## Ag4TiGe3Te8 in R-3m
r²SCAN results
shear modulus: 25 GPa
Young's modulus: 65 GPa

## Sr9Pb3Ir8O36 in R3
r²SCAN results
shear modulus: 18 GPa
Young's modulus: 46 GPa

## Y2Hf3N6 in C2/m
r²SCAN results
shear modulus: 124 GPa
Young's modulus: 305 GPa

## Cs2HgTe in Fm-3m
r2SCAN+rVV10 results
shear modulus: 7 GPa
Young's modulus: 19 GPa

## Sc3CO2 in P-3m1
r²SCAN results
shear modulus: 119 GPa
Young's modulus: 289 GPa

## Y5InAs4 in Cmcm
r²SCAN results
shear modulus: 47 GPa
Young's modulus: 118 GPa

## YAH (yttrium monoaluminate)
r²SCAN results
shear modulus: 90 GPa
Young's modulus: 233 GPa

## Tb3NiAlO7 in P63
r2SCAN+U results
shear modulus: 81 GPa
Young's modulus: 200 GPa

## Ti6Pd16Si7 in Fm-3m
r²SCAN results
shear modulus: 71 GPa
Young's modulus: 190 GPa

## Li5Pd3H5 in P4/mmm
r²SCAN results
shear modulus: 29 GPa
Young's modulus: 72 GPa

## AlN (aluminium nitride) in P42/mnm
LDA results
shear modulus: 100 GPa
Young's modulus: 257 GPa
experiment: AlN (P63mc): shear modulus = 130.8 GPa, Young's modulus = 310 GPa (ceramic, 99.8% pure)

## Pd3Au6Sn in Cmmm
r2SCAN+rVV10 results
shear modulus: 38 GPa
Young's modulus: 105 GPa

## SrLaIr4 in R-3m
r²SCAN results
shear modulus: 46 GPa
Young's modulus: 126 GPa

## Rb2TiCl4 in C2/c
r2SCAN+U results
shear modulus: 8 GPa
Young's modulus: 20 GPa

## Sn2B2O7 in C2/m
r²SCAN results
shear modulus: 116 GPa
Young's modulus: 296 GPa

## RhCu3H in P3m1
r²SCAN results
shear modulus: 53 GPa
Young's modulus: 144 GPa

## FeSi15H14 in P1
r²SCAN results
shear modulus: 19 GPa
Young's modulus: 46 GPa

## Bi4Cu8O4S7 in I-4m2
r2SCAN+rVV10 results
shear modulus: 37 GPa
Young's modulus: 98 GPa

## LaPd4AuSi in P4/mmm
r²SCAN results
shear modulus: 25 GPa
Young's modulus: 71 GPa

## SrCa12Bi4Se2Br10 in I4/mmm
r²SCAN results
shear modulus: 20 GPa
Young's modulus: 49 GPa

## PbSiO4 in I41/amd
r²SCAN results
shear modulus: 67 GPa
Young's modulus: 178 GPa

## Cu2ZnSiS4 (CZSiS) in C2/m
r2SCAN+rVV10 results
shear modulus: 23.6 GPa
Young's modulus: 61.6 GPa

## Ta2WSi2N6 in Cmcm
r²SCAN results
shear modulus: 221 GPa
Young's modulus: 531 GPa

## LuInF6 in Pmn21
r²SCAN results
shear modulus: 52 GPa
Young's modulus: 131 GPa

## InHf2GeTe2 in P-3m1
r2SCAN+rVV10 results
shear modulus: 31 GPa
Young's modulus: 80 GPa

## Ruddlesden–Popper Sr3Fe2O5F2
r2SCAN+U results
shear modulus: 49 GPa
Young's modulus: 130 GPa

## La2SbN in C2/c
r2SCAN+rVV10 results
shear modulus: 17 GPa
Young's modulus: 45 GPa

## Y2AgPO2 in P63/mmc
r²SCAN results
shear modulus: 45 GPa
Young's modulus: 119 GPa

## MoBO3 in R-3c
r²SCAN results
shear modulus: 77 GPa
Young's modulus: 205 GPa

## LiBe2BO4 in I-42m
r²SCAN results
shear modulus: 138 GPa
Young's modulus: 339 GPa

## Ca3La2Th4Sb9 in Immm
r²SCAN results
shear modulus: 33 GPa
Young's modulus: 84 GPa

## CePt8 in R32
r²SCAN results
shear modulus: 44 GPa
Young's modulus: 124 GPa